DFT results

scandium palladium germanide (ScPd6Ge2) [P-62m] was studied in HISS, where its volume equals 15.3 Å³/atom.
Within r2SCAN, the (010) surface of Y2CrMoCSi2 [Cm] (5.6 Å thick film) (remark: doubtful) is found to have a surface energy of 2.04 J/m2.
the Dy-Cu-Sn compound DyCuSn [P63mc] was studied in PBEsol, where its volume equals 21.0 Å³/atom.
A neutral vanadium monovacancy in strontium silver vanadium telluride (SrAgVTe3) [P21/m] (24-atom host supercell, chemical potentials taken from the elemental phases) was studied in PBEsol, where its formation energy equals 1.30 eV.
Neutral antisite Ti on the Ta sublattice in hafnium titanium tantalum nitride (Hf2TiTaN) [P4/mmm] (30 atoms per supercell) was studied in r²SCAN+SOC, where its density of states within about 0.4 eV of the Fermi level equals 0.701 states/eV per atom.
Within BEEF-vdW, a (110) film of Hf2Au3Cu (about 7 Å thick, with Hg for the outermost Au) is found to have a density of states within about 0.2 eV of the Fermi level of 0.841 states/eV per atom.
Within HSEsol, the (100) surface of calcium iridium cobalt silicide (CaIrCoSi2) [I-4m2] (5.9 Å thick film) is found to have a work function of 4.30 eV.
Within HSE06, the (11-20) surface of Na4BaAs2 [R-3m] (12.5 Å film) is found to have a mean distance to the nearest neighbour of 2.981 Å, a distance between the film's outermost nuclei of 10.92 Å and a shortest distance between two atoms of 2.834 Å.
Within PBEsol, the (110) surface of CrMnAl2 [P4mm] (8.2 Å film) is found to have a surface energy of 2.04 J/m2.
Within HSE06, the (100) surface of rubidium silver oxide (RbAgO2) [C2/c] (6.5 Å thick film) is found to have an ionization energy of 4.07 eV.
CdInGaSiAs4 [I-4] was studied in HSE06, where its shear modulus (Hill average) equals 37.24 GPa, its Young's modulus (Hill average) equals 94.23 GPa, its energy of mixing from CdIn2SiAs4 and CdGa2SiAs4 in the I-42m structure equals -1.334 meV/atom, its Poisson's ratio (Hill average) equals 0.265, its longitudinal speed of sound in a polycrystal equals 4.710 km/s and its transverse speed of sound in a polycrystal equals 2.662 km/s.
Within PBEsol, Sn substituting for Si in MgSiO3 post-perovskite (on 1 of 12 sublattice sites) is found to have a substitution energy of 4.25 eV.
Within LDA, Sb substituting for Sn (next to 3 Br and 3 I) in Sn3Br2I4 [P-3m1] (on 1 of 12 sublattice sites) (remark: doubtful: the moment doesn't fit the electron count, so bands are partly filled on this k-mesh) is found to have a net spin moment of the cell of 0.555 μB and a largest spin moment on one atom of 0.128 μB.
The (11-20) surface of LiCrSe2 [P-3m1] (10.9 Å film) was studied in LDA+U, where its electron affinity equals 5.38 eV.
Nb substituting for Ti (next to 6 N) in TiMoCN [P-3m1] (1 in 8) was studied in r2SCAN, where its density of states within about 0.4 eV of the Fermi level equals 0.455 states/eV per atom.
Within LDA, TaPtSe3Te [Cm] is found to have a calculated band gap of 0.00 eV.